Simulation summary

According to rev-vdW-DF2, adsorbed BH2Cl on Cu(111) has a ΔZPE_ads of 0.02 eV, a sum of net atomic Bader charges over the adsorbate of -0.39 e, a change in work function due to adsorption of one adsorbate per 0.9 nm² of -0.02 eV and an ω_max of the adsorbate (harmonic) of 2214 cm^-1.